According to r2SCAN+rVV10, the reaction Ru(chd)(CO)3 → Ru(chd)(CO)2* + CO* (Ru(chd)(CO)3 = tricarbonyl(1,3-cyclohexadiene)ruthenium) at a full inhibitor layer of pyridine (bound by pyridine → C5H4N* + ½ H2; 4.5 per nm²) on pristine TiN(100) (1.78 nm² cell) (remark: not checked against measurements) has a reaction energy (from the separated reactants to the adsorbed products) of 1.07 eV.